Calculated properties

r2SCAN+rVV10 run on tetragonal In1 Mg1 N1 [P4/nmm] finished: volume per atom = 18 Å³/atom
r2SCAN+rVV10 run on Cs7S4I8 [C222] finished: volume per atom = 44 Å³/atom
r2SCAN run on cubic H6 Hf1 Na1 Ru1 [F-43m] finished: volume per atom = 8 Å³/atom
r2SCAN+rVV10 run on trigonal Be2 C6 N6 Os1 [P-3m1] finished: volume per atom = 17 Å³/atom